Calculated properties

r2SCAN+rVV10 predicts that the 197Au Mössbauer spectrum of Cs2KAu3As2 (R-3m, No. 166) has a quadrupolar splitting for Au of -5.40 mm/s, an EFG Vzz (Au) of -50.7 ×10²¹ V/m² and a ηQ(Au) of 0.17.

r²SCAN gives Zn4B6O12Se (I-43m, No. 217) (at T = 300 K) a frequency ω at which the normalized cumulative κL reaches 50% of 55 1/cm and a frequency ω at which the normalized cumulative κL reaches 90% of 212 1/cm.

r²SCAN predicts that La3RhGe (Pnma, No. 62) has an EFG Vzz (Rh) of -6.54 ×10²¹ V/m², a ηQ(Rh) of 0.82, an EFG Vzz (Ge) of -3.10 ×10²¹ V/m², a ηQ(Ge) of 0.81, an abs(CQ) for Ge of 14.7 MHz and a Ge NQR frequency ν_NQR (highest line) of 2.32 MHz.

r²SCAN gives AcRhSbO6 (P-31c, No. 163) an occupied Sb 5s band center relative to the valence band maximum of -8.34 eV, an occupied Sb 5p band center relative to the valence band maximum of -5.35 eV and an occupied O 2p band center relative to the valence band maximum of -3.32 eV.

r²SCAN gives Sc2NiIr (P4/mmm) an EFG Vzz (Ir) of 6.92 ×10²¹ V/m².

r2SCAN with HSE06 band edges gives Ni on the Ba site (Ni_Ba) in NiAs-type barium oxide (P6_3/mmc, No. 194) a (2+/+) level relative to the valence band maximum of 0.56 eV.

r2SCAN+rVV10 gives Ba6IrSe2Br3 (C2/m, No. 12) an energy above hull (E_hull) of 13 meV atom⁻¹, a crystal binding energy relative to isolated atoms of 4.38 eV per atom, a Fermi-level density of states of 0.39 per eV per atom, an unrenormalized Sommerfeld coefficient γ0 of 11.0 mJ/(mol K²), a D_calc of 5.38 g/cc and a formation energy with SOC of -1.808 eV per atom.

r2SCAN with HSE06 band edges predicts that interstitial O in V2Te2O9 (P21/c) (in the growth that favours it most) (remark: further charges may be stable) has a charge-state +3 formation energy (EF at the VB maximum) of -0.75 eV, a charge-state +2 formation energy (EF at the VB maximum) of -0.20 eV and a charge-state -1 formation energy (EF at the VB maximum) of 5.70 eV.

r²SCAN predicts that Ag at an interstitial site (Ag_i) in melt-quenched amorphous Al0.4286O0.4286N0.1429 (averaged over sites, Fermi level at the valence band maximum, referenced to fcc Ag) (remark: the same calculation in HSE06 failed its lab check in oxides; a learned potential made the glass) has a formation energy for q = +2 of 0.71 eV, a formation energy for q = +1 of 0.68 eV, a formation energy for q = 0 of 3.73 eV and a formation energy for q = -1 of 6.51 eV.

r2SCAN + SOC gives Y6Ge3S14 (P3) (remark: The undoped crystal's own electrons and holes change the coefficient by 10 μV/K or more up to 10¹⁸ per cm³ at 900 K, and the second set's often at heavier doping and lower temperature too. Those values hang on the gap, and on giving electrons and holes the same relaxation time. r2SCAN usually makes a gap too narrow. HSE06 gives these bands a gap of 1.98 eV; The holes are so heavy that they may hop rather than move in bands, which the calculation assumes) a σc/τ (undoped, 900 K) of 0.0024 ×10¹⁸ per Ω m s.

r2SCAN+rVV10 predicts that La6RhBr10 (P-1, No. 2) has an electron DOS mass mde of 7.7 m0, an effective density of states for electrons at T = 300 K of 5.4e+20 cm^-3, an energy distance to the next-lowest conduction band with the same spin orientation of 0.05 eV, a hole effective mass mp* of 1.8 m0, a density of states effective mass of holes of 1.6 m0 and a hole effective density of states (Nv) at 300 K of 5.3e+19 cm^-3.

r²SCAN predicts that GdLuHg2 (P4/mmm, No. 123) has an EFG Vzz (Gd) of -2.12 ×10²¹ V/m², an abs(CQ) for Gd of 65.0 MHz and a Gd NQR frequency ν_NQR (highest line) of 32.5 MHz.